TASK run on near-interfacial H_i defect in an a-HfO2/a-InGaZn4O7 stack, 5.8 Å into the amorphous InGaZn4O7 from interface 1, bonded to 1 O at charge +1, bonded to 1 In at charge -1 (remark: one site in one model; shallow levels aren't counted) finished: q for E_VBM ≤ EF ≤ E_CBM in a-InGaZn4O7 = 1 e